Simulation summary

DFT (PBEsol) predicts that a sheet of W2MoTe3SSe2 (remark: doubtful) has an ionization energy of 4.83 eV. HSE06@PBE predicts that a sheet of PbBr2 (P63mc) (2 layers) has an ionization energy of 7.54 eV.